Calculated properties

MACE-MPA-0 (machine-learned potential) gives trigonal Zr2TiS6 (space group No. 162) (P-31m ordering, 33% unlike pairs) (remark: doubtful: it includes the strain energy of another functional's geometry) an energy measured from that of the P-31m ordering with an unlike-pair fraction of 67% of 2.253 meV/atom. hybrid DFT (HSE06) predicts that trigonal TiSn2O6 (space group No. 162) (P-31m ordering, 33% unlike pairs) (remark: doubtful: it includes the strain energy of another functional's geometry) has an energy measured from that of the P-31m ordering with an unlike-pair fraction of 67% of -72.33 meV/atom.